Calculated properties

Crystal; Symmetry; Method; Theoretical E_g (direct) [eV]
Mg3PdP2; P-4m2; HSE06; 0.98
FeAlN2; P-4m2; HSE06; 2.53